With r2SCAN, we obtain for NbTlB<sub>2</sub>O<sub>6</sub> (space group Pna2<sub>1</sub>) a shear modulus of elasticity of 26.2 GPa, a Young's modulus (Y) of 63.9 GPa, a Poisson's ratio ν of 0.22, a density ρ of 5.03 g/cc, a bulk modulus under hydrostatic loading of 37.8 GPa and a universal anisotropic index of 1.8.